Simulation summary

- NH3 adsorbed on α-cristobalite SiO2(101) with 4.9 Si-H per nm², coverage 0.61 per nm², intact: r2SCAN+rVV10 deformation energy of the surface 0.04 eV, deformation energy of the adsorbate 0.00 eV, interaction energy of the deformed adsorbate and surface -0.29 eV, nonlocal dispersion term of the adsorption energy -0.10 eV, zero-point energy change on adsorption 0.05 eV, highest harmonic wavenumber of the adsorbate 3593 cm-1